Computed values

PBEsol predicts that ordered Ge₂.₅Si₀.₅N₄ (R3̄m) has a lowest optical phonon at the zone centre (negative if imaginary) of 149.2 cm⁻¹ and a mean electronic relative permittivity of 6.559.
PET-OMat-S (machine-learned potential) gives AlIn₂N₂As (P3m1) a lowest optical phonon at the zone centre (negative if imaginary) of 31.89 cm⁻¹.
PET-MAD-S 1.6 (machine-learned potential) predicts that WTaCN (R3m) has a lowest optical phonon at the zone centre (negative if imaginary) of 134.2 cm⁻¹.
PBE+D3(BJ) gives alpha-SnO (P4/nmm) (+1.5% biaxial strain in the (001) plane, other dimensions held) a lowest optical phonon at the zone centre (negative if imaginary) of 105.7 cm⁻¹.